Simulation summary

| formula | space group | system | functional | remark | result |
|---|---|---|---|---|---|
| anosovite-type Ta3N5 | - | tantalum-site rhenium, 8f Wyckoff site, 6 N neighbours at a mean 2.09 Å, elemental reservoirs | r2SCAN with HSE06 band edges | not checked against measurements | formation energy for EF in the middle of the band gap 3.62 eV; favored charge state for the Fermi level at the gap center 2 e |
| B-Nb2O5 | - | nickel in an interstitial position, atoms exchanged with reservoirs of the pure elements | r2SCAN with HSE06 band edges | a lower state may be missing; not checked against measurements | formation energy for EF in the middle of the band gap -1.77 eV; favored charge state for the Fermi level at the gap center 2 e |
| YAl3N4 | Cm | aluminum-site gold, atomically ordered alloy, substitution at the 2a Wyckoff site, 4 neighbouring N atoms, average site–N distance 1.96 Å, atoms exchanged with the pure elements | r2SCAN with HSE06 band edges | not checked against measurements | formation energy for EF in the middle of the band gap 5.51 eV; favored charge state for the Fermi level at the gap center -2 e |
| InAlP2 | P-4m2 | indium-site sodium, atoms exchanged with reservoirs of the pure elements | r2SCAN with HSE06 band edges | not checked against measurements | formation energy for EF in the middle of the band gap 1.85 eV; favored charge state for the Fermi level at the gap center -2 e |
| sellaite (MgF2) | - | magnesium-site bismuth, atoms exchanged with reservoirs of the pure elements | HSE06 | not checked against measurements | formation energy for EF in the middle of the band gap 5.99 eV; favored charge state for the Fermi level at the gap center 1 e; formation energy in the +3 charge state with the Fermi level at the valence band maximum 0.58 eV; formation energy in the +2 charge state with the Fermi level at the valence band maximum 0.64 eV; formation energy in the +1 charge state with the Fermi level at the valence band maximum 1.26 eV; formation energy in the 0 charge state with the Fermi level at the valence band maximum 8.16 eV |
| luzonite-type Ga3AlAs4 | - | aluminum-site chromium, ordered compound, μi set to the pure elements | rev-vdW-DF2 with HSE06 band edges | not checked against measurements | formation energy for EF in the middle of the band gap 2.18 eV; favored charge state for the Fermi level at the gap center 0.00 e |
| cristobalite-like GeSe2 | I-42d | selenium-site bismuth, atoms exchanged with reservoirs of the pure elements | HSE06 | not checked against measurements | formation energy for EF in the middle of the band gap 1.39 eV; favored charge state for the Fermi level at the gap center 0.00 e; formation energy in the +3 charge state with the Fermi level at the valence band maximum 0.27 eV; formation energy in the +1 charge state with the Fermi level at the valence band maximum 0.31 eV; formation energy in the 0 charge state with the Fermi level at the valence band maximum 1.39 eV; formation energy in the -1 charge state with the Fermi level at the valence band maximum 3.16 eV |
| wurtzite BeO | P63mc | Nb on Be's site, with the pure elements as reservoirs | r2SCAN with HSE06 band edges | not converged with the cell's size; not checked against measurements | formation energy for EF in the middle of the band gap 7.08 eV; favored charge state for the Fermi level at the gap center 1 e |